First-principles data

* Au single atom + V_S(top) in free-standing 1H-TaS₂ monolayer: rev-vdW-DF2 (remark: the same calculation in r2SCAN+rVV10 missed its lab check) binding energy at the most stable site, relative to the free atom (positive = bound) 3.64 eV, saddle-point energy for permeation relative to the free atom 0.51 eV, energy at the most stable site relative to bulk Au -0.27 eV, energy relative to bulk Au at the transition state for passing through 3.88 eV, energy of the most strongly bound site measured from the adatom state on the pristine sheet -1.87 eV, ETS for penetration vs. adatom on the pristine sheet 2.28 eV
* one Ni atom on defect-free freestanding single-layer 1T-TiS₂: rev-vdW-DF2 on r2SCAN+rVV10 geometries (remark: the same calculation in r2SCAN+rVV10 missed its lab check) binding energy at the most stable site, relative to the free atom (positive = bound) 4.78 eV, saddle-point energy for permeation relative to the free atom -2.80 eV
* one Pt atom on free-standing monolayer 1T-PtSe2 with one Pt vacancy: rev-vdW-DF2 on r2SCAN+rVV10 geometries (remark: the same calculation in r2SCAN+rVV10 missed its lab check; a much deeper state that heals the lattice may be missing; a lower state that displaces an atom of the sheet isn't counted) binding energy at the most stable site, relative to the free atom (positive = bound) 5.61 eV, energy of the most strongly bound site measured from the adatom state on the pristine sheet -2.10 eV
* Cu (space group Fm-3m), Ag-O pair (Ag on Cu's site and interstitial O), 108-site supercell, 2.26 Å apart, sharing 4 host neighbours, O beside 5 Cu: PBEsol on rescaled r2SCAN geometries (remark: not checked against measurements) E_bind (> 0 attractive, < 0 repulsive) -0.272 eV
* single Fe atom on defective monolayer h-BN (free-standing, single B vacancy): RPBE on r2SCAN+rVV10 geometries (remark: the same calculation in r2SCAN+rVV10 missed its lab check) binding energy at the most stable site, relative to the free atom (positive = bound) 7.94 eV, saddle-point energy for permeation relative to the free atom -6.88 eV, energy of the most strongly bound site measured from the adatom state on the pristine sheet -8.08 eV, ETS for penetration vs. adatom on the pristine sheet -7.03 eV
* Ru single atom + V_Se(top) in free-standing 1H-MoSe₂ monolayer: r2SCAN+rVV10 (remark: this method missed its lab check) binding energy at the most stable site, relative to the free atom (positive = bound) 4.93 eV, saddle-point energy for permeation relative to the free atom -1.86 eV, energy at the most stable site relative to bulk Ru 1.74 eV, energy relative to bulk Ru at the transition state for passing through 4.81 eV, energy of the most strongly bound site measured from the adatom state on the pristine sheet -2.46 eV, ETS for penetration vs. adatom on the pristine sheet 0.61 eV
* single Rh atom on free-standing monolayer 1H-MoSe₂ with a V_MoSe3 vacancy complex (one Mo and three neighbouring Se, cut from the upper face): r2SCAN+rVV10 (remark: this method missed its lab check) binding energy at the most stable site, relative to the free atom (positive = bound) 6.43 eV, saddle-point energy for permeation relative to the free atom -5.66 eV, energy at the most stable site relative to bulk Rh -0.65 eV, energy relative to bulk Rh at the transition state for passing through 0.13 eV, energy of the most strongly bound site measured from the adatom state on the pristine sheet -3.74 eV, ETS for penetration vs. adatom on the pristine sheet -2.97 eV
* aluminum (space group Fm3̄m, #225), complex of substitutional Ti_Al with off-centre F_Al, supercell, N_sites = 108: r²SCAN (remark: this method missed its lab check on indium's pairs in Cu and Ag; may include binding to the vacancy beside F; the interaction reaches far, so further shells and periodic images may matter; may not be converged with the k-mesh) binding energy of the lowest-energy configuration found (positive = attractive) 0.100 eV
* one Au atom on free-standing graphene with a divacancy rebuilt as three pentagons and three heptagons: rev-vdW-DF2 on r2SCAN+rVV10 geometries (remark: the same calculation in r2SCAN+rVV10 missed its lab check) binding energy at the most stable site, relative to the free atom (positive = bound) 1.25 eV, saddle-point energy for permeation relative to the free atom 3.59 eV, energy of the most strongly bound site measured from the adatom state on the pristine sheet -0.87 eV, ETS for penetration vs. adatom on the pristine sheet 3.96 eV
* one Ir atom on free-standing monolayer graphene with a single C vacancy at 4% biaxial stretching: rev-vdW-DF2 on r2SCAN+rVV10 geometries (remark: the same calculation in r2SCAN+rVV10 missed its lab check) binding energy at the most stable site, relative to the free atom (positive = bound) 10.53 eV, saddle-point energy for permeation relative to the free atom -8.88 eV, energy of the most strongly bound site measured from the adatom state on the pristine sheet -8.70 eV, ETS for penetration vs. adatom on the pristine sheet -7.05 eV
* one Zr atom on substrate-free graphene with a hexagonal six-atom vacancy whose 6 undercoordinated edge atoms are exchanged for O: HSE06+rVV10 on r2SCAN+rVV10 geometries (remark: the same calculation in r2SCAN+rVV10 missed its lab check; a lower state that displaces an atom of the sheet isn't counted) binding energy at the most stable site, relative to the free atom (positive = bound) 5.24 eV, energy of the most strongly bound site measured from the adatom state on the pristine sheet -3.23 eV
* lone calcium atom on a free-standing one-layer 1H-MoS₂ membrane with a small pore of two neighbouring missing S columns: rev-vdW-DF2 on r2SCAN+rVV10 geometries (remark: the same calculation in r2SCAN+rVV10 missed its lab check; a lower state that displaces an atom of the sheet isn't counted) binding energy at the most stable site, relative to the free atom (positive = bound) 3.85 eV, energy of the most strongly bound site measured from the adatom state on the pristine sheet -2.50 eV
* lone lithium atom on a free-standing one-layer 1T-HfS₂ membrane with two S vacancies, one in each face and as near each other as possible: rev-vdW-DF2 on r2SCAN+rVV10 geometries (remark: the same calculation in r2SCAN+rVV10 missed its lab check; a site away from the opening is lower) binding energy at the most stable site, relative to the free atom (positive = bound) 2.67 eV, energy of the most strongly bound site measured from the adatom state on the pristine sheet 0.15 eV
* Mn single atom + V_S(top) + V_S(bottom), same column, in free-standing 1H-TaS₂ monolayer: RPBE on rev-vdW-DF2 geometries (remark: the same calculation in r2SCAN+rVV10 missed its lab check) binding energy at the most stable site, relative to the free atom (positive = bound) 2.92 eV, saddle-point energy for permeation relative to the free atom -0.79 eV, energy of the most strongly bound site measured from the adatom state on the pristine sheet 0.07 eV, ETS for penetration vs. adatom on the pristine sheet 2.20 eV
* single Bi atom on freestanding pristine monolayer 1H-MoSe₂: r2SCAN+rVV10 (remark: this method missed its lab check) binding energy at the most stable site, relative to the free atom (positive = bound) 0.33 eV, saddle-point energy for permeation relative to the free atom 5.47 eV, energy at the most stable site relative to bulk Bi 2.22 eV, energy relative to bulk Bi at the transition state for passing through 8.01 eV
* one Sn atom on free-standing monolayer 1H-MoSe2 with one Mo vacancy: r2SCAN+rVV10 (remark: this method missed its lab check) binding energy at the most stable site, relative to the free atom (positive = bound) 5.27 eV, saddle-point energy for permeation relative to the free atom -3.22 eV, energy at the most stable site relative to bulk Sn -1.88 eV, energy relative to bulk Sn at the transition state for passing through 0.17 eV, energy of the most strongly bound site measured from the adatom state on the pristine sheet -4.16 eV, ETS for penetration vs. adatom on the pristine sheet -2.11 eV